DFT results

crystal	space group	case	theory	lattice parameter a [Å]	c [Å]	ρ_calc [g/cc]	⟨d_NN⟩ [Å]	smallest first-neighbour distance of titanium [Å]	longest Ti–neighbour distance in the first coordination sphere [Å]
tetragonal MgTiGa2	P4/mmm	under uniaxial strain of +1.6% in the [001] direction	r²SCAN	4.061	3.956	5.385	2.835	2.835	2.872